Q: What does HSE06-D3(BJ)//r2SCAN+rVV10 with a ωB97M-V cluster correction give for the etch step (*O)3SiF + H2O(g) → (*O)2SiF(OH) + *OH (H2O breaking the Si-O back bond) on amorphous SiO2 surface with 1.4 free OH/nm² (at the Si that starts bonded to F at 1.58, O at 1.63, O at 1.63 and O at 1.65 Å, whose 1.65 Å bond breaks, 1.45 nm² cell) (remark: r2SCAN+rVV10 missed its lab check on barriers; a higher saddle may lie on the way; one patch of a glass that a learned potential made; one site of one small amorphous model; the barrier may be largely the molecule's release from another site; the surface is metastable, as it has a lower form)?
A: The activation energy from the adsorbed state is 1.40 eV, the E(TS) − E(separated reactants) is 0.53 eV and the Ea (reverse) is 2.34 eV.